gaseous C4F10, name: decafluorobutane / binary-encounter-Bethe (BEB) theory on Hartree-Fock orbitals with an ωB97M-V threshold (remark: not checked against measurements; its ionization threshold is unsure) / electron-impact total ionization cross section (TICS) at 200 eV 13.3 Å² / electron-impact total ionization cross section (TICS) at 500 eV 9.11 Å² / electron-impact total ionization cross section (TICS) at 1000 eV 5.90 Å²